With DFT-r2SCAN, we obtain for rhombohedral Li2MgGa intermetallic (R-3m) a density of 2.57 g/cm³, an energy above competing phases of 35 meV/atom, a cohesive energy of 2.15 eV/atom and a states at Fermi level of 0.28 per eV per atom. Calculations on TmNbO4 (C2/c) with DFT-r2SCAN yield a density of 7.61 g/cm³. With DFT-r2SCAN, we obtain for orthorhombic titanium molybdenum carbide (Ti3MoC3) (Cmcm) a formation energy of -0.76 eV/atom. With DFT-r2SCAN, we obtain for orthorhombic Mg2GeSiN4 (Pmn2_1) a lattice thermal conductivity along a at 300 K by the Boltzmann equation in r2SCAN of 74.98 W/(m K), a lattice thermal conductivity along b at 300 K by the Boltzmann equation in r2SCAN of 44.98 W/(m K), a lattice thermal conductivity along c at 300 K by the Boltzmann equation in r2SCAN of 70.50 W/(m K), a free path beyond which half of the heat is carried at 300 K by the Boltzmann equation in r2SCAN of 250.5 nm, a mean lattice thermal conductivity with one isotope of each element at 300 K by the Boltzmann equation in r2SCAN of 68.80 W/(m K) and a share of the heat-carrying phonons' scattering that is by four-phonon collisions at 300 K by the Boltzmann equation in r2SCAN of 1.7 %. Calculations on orthorhombic cesium chromium telluride (Cs6Cr7Te10) (Amm2) (temperature: 300) with DFT-r2SCAN (remark: without scattering by spins) yield a lattice thermal conductivity in its best direction at 300 K by the Boltzmann equation in r2SCAN of 0.49 W/(m K), a mean lattice thermal conductivity with one isotope of each element at 300 K by the Boltzmann equation in r2SCAN of 0.40 W/(m K), a lattice thermal conductivity along a at 300 K by the Boltzmann equation in r2SCAN of 0.44 W/(m K), a lattice thermal conductivity along b at 300 K by the Boltzmann equation in r2SCAN of 0.25 W/(m K) and a lattice thermal conductivity along c at 300 K by the Boltzmann equation in r2SCAN of 0.49 W/(m K). With DFT-r2SCAN, we obtain for the (0001) surface of Au3Hg (P63/mmc) a surface energy of 0.65 J/m2. Calculations on tetragonal CaIn2GeN4 (I-42m) with DFT-r2SCAN yield a calculated least direct gap of 1.18 eV. Calculations on indium antimonide (InSb) (temperature: 300) with Boltzmann equation in r2SCAN+rVV10 yield a mean lattice thermal conductivity at 300 K by the Boltzmann equation in r2SCAN of 15.72 W/(m K), a lattice thermal conductivity in its worst direction at 300 K by the Boltzmann equation in r2SCAN of 15.72 W/(m K), a ratio of the best direction's lattice thermal conductivity to the worst's at 300 K by the Boltzmann equation in r2SCAN of 1.00, a mean width of the phonons, as a share of their frequency, in r2SCAN with dispersion forces at 300 K of 1.0 % and a share of the lattice thermal conductivity that is tunnelling between modes at 300 K by the Boltzmann equation in r2SCAN of 0.77 %. In the lab, InSb (F-43m) shows a thermal conductivity of 0.16 W/(cm K) (300 K, lattice part, n-type). Calculations on wurtzite GeSi with DFT-r2SCAN yield a net magnetic moment of 0.00 μB/atom. Calculations on CuAu-ordered CuAlSe2 (carriers: electrons) with full matrix elements in PBEsol, on HSE06's bands yield an electron mobility from full matrix elements of 1100 cm²/(V s). Calculations on zincblende SiC with an optimally tuned hybrid yield a calculated band gap of 2.52 eV. When it is measured, the band gap is 2.2 eV (3C, bulk). With strained cells' levels (r2SCAN, without spin-orbit coupling), we obtain for perovskite BaZrS3 (Pnma) an electrons' deformation potential of 2.1 eV. With DFT-r2SCAN, we obtain for tetragonal Mn3AsN (P-4m2) a calculated band gap of 0.00 eV. With r2SCAN+rVV10, we obtain for monoclinic tantalum arsenide (TaAs2) (C2/m) a density of 10.24 g/cm³, an energy above competing phases of -123 meV/atom, a cohesive energy of 5.38 eV/atom and a states at Fermi level of 0.07 per eV per atom. As measured, TaAs2 (C2/m) has a density of 10.34 g/cm³ (NbAs2 type, X-ray density, X-ray diffraction). With DFT-r2SCAN, we obtain for cubic TiTa2W intermetallic (Fm-3m) a density of 14.41 g/cm³, a cohesive energy of 7.16 eV/atom and a states at Fermi level of 1.098 per eV per atom. With DFT-HSE06, we obtain for Ca3Al2Si2Te2 (R-3m) a volume of 25.8 Å³/atom. With DFT-r2SCAN, we obtain for tetragonal Sr3Ge2O7 (I4/mmm) a formation energy of -2.58 eV/atom. Calculations on cubic TaZn3 intermetallic (Pm-3m) with r2SCAN+rVV10, from the Fermi surface yield a mean plasma frequency of 4.91 eV. With HSEsol, we obtain for SnTa2O6 (C2/c) a calculated band gap of 2.96 eV. Calculations on Hg2GeS2 (P-4m2) with r2SCAN+rVV10 yield a bulk modulus of 26 GPa. With DFT-r2SCAN, we obtain for monoclinic Sc3TeSe (P2_1/m) a volume of 23.7 Å³/atom. Calculations on monoclinic iron oxide (Fe4O5) (P2_1) (gap: own, wavelength: 589, thickness: 30) with r2SCAN+U yield a calculated height of the onset of absorption above the band gap of 0.41 eV, a calculated Kane energy of the transition across the least direct gap of 0.00 eV, a refractive index at 589 nm of 2.60 and a birefringence at 589 nm of 0.283. With Boltzmann equation in r2SCAN, we obtain for double perovskite Ba2InTaO6 (temperature: 300) a mean lattice thermal conductivity at 300 K by the Boltzmann equation in r2SCAN of 6.91 W/(m K), a lattice thermal conductivity in r2SCAN at 300 K in the worst direction of 6.90 W/(m K), a ratio of the best direction's lattice thermal conductivity to the worst's at 300 K by the Boltzmann equation in r2SCAN of 1.00, a mean width of the phonons, as a share of their frequency, at 300 K by the Boltzmann equation in r2SCAN of 1.99 % and a share of the lattice thermal conductivity that is tunnelling between modes at 300 K by the Boltzmann equation in r2SCAN of 5.37 %. Calculations on trigonal Sn2Sb2Te2Se3 (P-3m1) with DFT-r2SCAN yield a density of 5.97 g/cm³, an energy above competing phases of 17 meV/atom and a cohesive energy of 2.93 eV/atom. Calculations on monoclinic CuTeCl5 (C2) with r2SCAN+U+rVV10 yield a density of 3.48 g/cm³ and an energy above competing phases of 33 meV/atom. With DFT-PBEsol, we obtain for hexagonal hafnium beryllium silicide (HfBeSi) (P6_3/mmc) a shear modulus of 125 GPa and a Young's modulus of 294 GPa. With perturbation theory (r2SCAN), we obtain for rhombohedral BiAsTe3 (R3m) (temperature: 600, bands: hse06, carriers: holes, doping: 19) an electronic permittivity, as AMSET was given it of 33.7. With the RPA on the rivals' mixture (on r2SCAN's orbitals), we obtain for hexagonal hafnium tungsten carbide (HfWC2) (P6_3/mmc) an energy above the rivals' mixture by the RPA of -8 meV per atom. Calculations on Rb4Re2O9 (C2/c) with r2SCAN0 yield a formation energy of -1.91 eV/atom. With DFT-r2SCAN, we obtain for orthorhombic Cd3SeS2 (Fdd2) an electronic permittivity of 5.83. Calculations on triclinic AgMgBe2AlTe5 (P1) with r2SCAN+rVV10 yield a density of 4.94 g/cm³, an energy above competing phases of 34 meV/atom and a cohesive energy of 3.42 eV/atom. With DFT-r2SCAN, we obtain for tetragonal AgHgBeInTe4 (I-4) a volume of 31.0 Å³/atom.